ScGa₂N₃ [P3m1] / PET-OMat-S (machine-learned potential) / elastic modulus C44 57.75 GPa
ZnV₂O₆ [C2], biaxial ε∥ = +2.4%, (001) plane / GGA-PBE (remark: doubtful: this method may have relaxed the cell to another structure than the given one) / distance from zinc to the furthest atom in its first coordination sphere 1.958 angstrom / strain along the (001) plane normal -1.549 %